Calculated properties

According to r²SCAN, GaCu2LaP (space group No. 107) has a field gradient Vzz (P) of 3.52 ×10²¹ V/m² and a field gradient's asymmetry (P) of 0.00.

According to r²SCAN, Zn2AuSc3 (space group No. 123) has a field gradient Vzz (Zn) of 0.80 ×10²¹ V/m², a field gradient's asymmetry (Zn) of 0.00, a quadrupole coupling size (Zn) of 2.37 MHz and a highest NQR line (Zn) of 0.710 MHz.

At the r²SCAN+rVV10 level, GeTeSe (space group No. 25) shows a field gradient Vzz (Ge) of 0.52 ×10²¹ V/m², a field gradient's asymmetry (Ge) of 0.08, a quadrupole coupling size (Ge) of 2.44 MHz, a highest NQR line (Ge) of 0.407 MHz, a field gradient Vzz (Te) of -53.3 ×10²¹ V/m² and a field gradient's asymmetry (Te) of 0.28.

According to r²SCAN+rVV10, ScAgCaTe3 (space group No. 12) has a field gradient Vzz (Ag) of -2.95 ×10²¹ V/m², a field gradient's asymmetry (Ag) of 0.63, a field gradient Vzz (Ca) of 1.19 ×10²¹ V/m², a field gradient's asymmetry (Ca) of 0.54, a quadrupole coupling size (Ca) of 1.17 MHz and a highest NQR line (Ca) of 0.244 MHz.

At the r²SCAN level, AuScSnS3 (space group Cmcm) shows a field gradient Vzz (Sc) of 2.27 ×10²¹ V/m², a field gradient's asymmetry (Sc) of 0.08, a quadrupole coupling size (Sc) of 12.1 MHz, a highest NQR line (Sc) of 2.58 MHz, a field gradient Vzz (Sn) of 13.1 ×10²¹ V/m² and a field gradient's asymmetry (Sn) of 0.71.

At the r²SCAN+rVV10 level, C12H12Cl2CuN2O10 (space group No. 2) shows a field gradient Vzz (Cu) of -11.0 ×10²¹ V/m², a field gradient's asymmetry (Cu) of 0.02, a quadrupole coupling size (Cu) of 58.7 MHz and a highest NQR line (Cu) of 29.3 MHz.

According to r²SCAN+U, UNaI4Cl2 (space group No. 5) has a field gradient Vzz (Na) of -0.27 ×10²¹ V/m², a field gradient's asymmetry (Na) of 0.46, a quadrupole coupling size (Na) of 0.688 MHz, a highest NQR line (Na) of 0.356 MHz, a field gradient Vzz (Cl) of 6.28 ×10²¹ V/m² and a field gradient's asymmetry (Cl) of 0.10.

At the r²SCAN level, V2NaAsO8 (space group No. 12) shows a field gradient Vzz (Na) of -1.01 ×10²¹ V/m², a field gradient's asymmetry (Na) of 0.70, a quadrupole coupling size (Na) of 2.53 MHz, a highest NQR line (Na) of 1.36 MHz, a field gradient Vzz (V) of 2.33 ×10²¹ V/m² and a field gradient's asymmetry (V) of 0.78.